First-principles data

α-cristobalite SiO2(101) with 4.9 single silanols per nm², band of the umbrella of CH3 bonded to C (one mode per cell) at the reacting site after the step Hf-O-H* + ZnEt2 → Hf-O-ZnEt* + C2H6 (earlier: HfCl4 binds at O-H and loses Cl as HCl, then H2O replaces the grafted group's Cl with OH, releasing HCl (three times)), 1.6 nm² cell | rev-vdW-DF2 (remark: not checked against measurements; the product may have lower forms) | integrated IR absorption intensity per cell, polarised along the surface normal 0.4 km/mol
Ru1 Si1 in Pm3̄m, In-on-Si substitution | RPBE on r2SCAN geometries (remark: not checked against measurements) | solution energy of In relative to bulk In and bulk Si 2.15 eV